Simulation summary

compound  system  method  remark  (-1/-2) charge transition level above the VBM of InP [eV]
In_P near the Al$_2$O$_3$/InP(001) interface with In termination of the InP  7.8 Å into the InP from interface 2, the lower cation-terminated (001) face of InP against Al2O3, at a site bonded to 4 In  DFT (r2SCAN)  one site in one model; one charge is only metastable; the same calculation in HSE06 missed its lab check  1.13